DFT results

monoclinic AsIn₄Sb₃ [C2/m], (010) face, film thickness 10.4 Å
functional: PET-OMat-S (machine-learned potential)
surface energy: 0.3 J/m^2

orthorhombic Ba₄GaO [Pmn2₁], neutral vacancy on the Ba sublattice (13-fold site), 24-atom supercell, referenced to the pure elements
functional: PBEsol
remark: doubtful: a label or description may not fit the structure that was computed
formation enthalpy: 0.6 eV